compound	space group	theory	enthalpy of mixing ΔH_mix from the I41/amd end members YVO4 and YNbO4 [meV atom⁻¹]
VNbY2O8	I-4m2, no. 119	DFT (r2SCAN)	0.740